DFT results

We ran r2SCAN on BaThCuZnSi2 in P3m1, no. 156 and found that its atomic volume is 23.3 Å³ per atom.

We ran r²SCAN+U on La2MgMoO6 (lanthanum magnesium molybdenum oxide) in P21/c, no. 14 and found that its calculated direct band gap is 1.64 eV.

We ran r²SCAN+rVV10 on a (110) slab of Ba2Ga6Sn9Sb2 (barium gallium tin antimonide) in F-43m, no. 216 and found that its E_vac − EF is 3.99 eV.

We ran HSE06 on Sr2MgTeO6 in R-3 and found that its calculated energy band gap is 4.60 eV.